Calculated properties

Q: What does SOGGA11 give for Te at the Se position (6-fold site) in hexagonal Nb3Se4 [P6_3/m, No. 176] (1 in 24)?
A: The electronic density of states near the Fermi level (within about 0.4 eV) is 0.460 states/eV per atom.

Q: What does r²SCAN give for Zr at the Ti position in tetragonal In5Ti2 [P4/mbm, No. 127] (12.5% Zr)?
A: The electronic density of states near the Fermi level (within about 0.4 eV) is 0.619 states/eV per atom.

Q: What does r²SCAN+rVV10+SOC give for the neutral Sb self-interstitial in monoclinic CaSb3 [C2/m, No. 12] (32-atom cell)?
A: The electronic density of states near the Fermi level (within about 0.4 eV) is 0.268 states/eV per atom.

Q: What does r²SCAN+D3(BJ) give for L21 AlCu2Ti?
A: The electronic density of states near the Fermi level (within about 0.4 eV) is 0.398 states/eV per atom.

Task: estimate the r²SCAN result for Co at the Ta position in AlTa2C MAX phase (1 in 16).
Answer: electronic density of states near the Fermi level (within about 0.4 eV) 0.366 states/eV per atom

Task: estimate the LDA result for a neutral Al-on-Zn antisite in triclinic Al4Zn4Mg5 [P-1, No. 2] (26-atom cell).
Answer: electronic density of states near the Fermi level (within about 0.4 eV) 0.405 states/eV per atom

Task: estimate the PBEsol result for ZrSi2 [P21/m].
Answer: electronic density of states near the Fermi level (within about 0.4 eV) 0.274 states/eV per atom, Voigt–Reuss–Hill shear modulus 102.5 GPa, modulus of elasticity (Hill average) 245.6 GPa, Poisson's ratio (Hill) 0.197, longitudinal wave speed c_L in a polycrystal 7.373 km s⁻¹ and aggregate shear-wave velocity V_S 4.527 km s⁻¹
In the lab, ZrSi2 (Cmcm) shows a Young's modulus of 259.97 GPa and a Poisson's ratio of 0.22.

Task: estimate the optB88-vdW result for tetragonal RhIr13Ti2 [P4_2/mcm, No. 132] (middle pair).
Answer: electronic density of states near the Fermi level (within about 0.4 eV) 0.769 states/eV per atom

Q: What does r²SCAN-L give for a neutral Si vacancy (5-fold site) in tetragonal NiMgSi3 [I4mm, No. 107] (25-atom cell)?
A: The electronic density of states near the Fermi level (within about 0.4 eV) is 0.361 states/eV per atom.

Q: What does r²SCAN+SOC give for SrZn5 [P6/mmm]?
A: The electronic density of states near the Fermi level (within about 0.4 eV) is 0.359 states/eV per atom.

Q: What does HISS give for triclinic Cu5Si2S7 [P1, No. 1]?
A: The electronic density of states near the Fermi level (within about 0.4 eV) is 0.313 states/eV per atom.

Task: estimate the PBEsol result for P at the Se position (3-fold site) in tetragonal InCo4Se8 [I-4m2, No. 119] (1 in 16).
Answer: electronic density of states near the Fermi level (within about 0.4 eV) 0.558 states/eV per atom

Q: What does r²SCAN+rVV10 give for a neutral O interstitial in rhombohedral CrTi3Te8 [R-3m, No. 166] (24-atom cell)?
A: The electronic density of states near the Fermi level (within about 0.4 eV) is 0.373 states/eV per atom, the spin polarization near the Fermi level is 7.33 %, the total spin moment per cell is 5.76 μB and the highest spin moment of any atom is 3.085 μB.

Q: What does MS-B86bl give for a neutral Pd-on-Pt antisite in tetragonal Cu6PdPt [P4/mmm, No. 123] (32-atom cell)?
A: The electronic density of states near the Fermi level (within about 0.4 eV) is 0.442 states/eV per atom.

Task: estimate the BEEF-vdW result for Cr at the W position (site 1 of 3) in monoclinic MoW3Nb3 [Cm, No. 8] (1 in 12).
Answer: electronic density of states near the Fermi level (within about 0.4 eV) 0.643 states/eV per atom

Q: What does r²SCAN+rVV10 give for Fe at the Pd position in monoclinic PdTa2S6 [C2/m, No. 12] (1 in 5)?
A: The electronic density of states near the Fermi level (within about 0.4 eV) is 0.127 states/eV per atom, the spin polarization near the Fermi level is -17.92 %, the total spin moment per cell is 2.083 μB and the highest spin moment of any atom is 2.276 μB.

Q: What does LDA give for a neutral Ca vacancy in tetragonal Zn2Cu2Ca [I4/mmm, No. 139] (25-atom cell)?
A: The electronic density of states near the Fermi level (within about 0.4 eV) is 0.423 states/eV per atom.

Task: estimate the PBEsol result for a neutral N interstitial in Mg3Y3RhAgCu [P3] (27-atom cell).
Answer: electronic density of states near the Fermi level (within about 0.4 eV) 0.682 states/eV per atom

Q: What does HSE06 give for Al at the Pt position (next to 8 Pt and 4 W) in tetragonal NiPt6W [P4/mmm, No. 123] (1 in 24)?
A: The electronic density of states near the Fermi level (within about 0.4 eV) is 0.407 states/eV per atom, the spin polarization near the Fermi level is -18.21 %, the total spin moment per cell is 4.367 μB and the highest spin moment of any atom is 1.022 μB.

Task: estimate the HSE06 result for Sb substituting for Sn (site 1 of 2) in La8Sn5P [I-4] (1 in 10).
Answer: electronic density of states near the Fermi level (within about 0.4 eV) 0.592 states/eV per atom

Task: estimate the HSE06 result for Ga at the Au position in cubic AuNi3O [Pm-3m, No. 221] (1 in 7).
Answer: electronic density of states near the Fermi level (within about 0.4 eV) 0.329 states/eV per atom

Q: What does PBEsol give for Fe at the Co position in rhombohedral CuCoO3 [R-3, No. 148] (1 in 8)?
A: The electronic density of states near the Fermi level (within about 0.4 eV) is 0.798 states/eV per atom, the spin polarization near the Fermi level is 1.89 % and the highest spin moment of any atom is 1.651 μB.

Q: What does r²SCAN give for trigonal NbTa2CN2 [P3m1, No. 156]?
A: The electronic density of states near the Fermi level (within about 0.4 eV) is 0.405 states/eV per atom.

Task: estimate the r²SCAN+D3(BJ)-ATM result for tetragonal InPd6Ti [P4/mmm, No. 123].
Answer: electronic density of states near the Fermi level (within about 0.4 eV) 0.467 states/eV per atom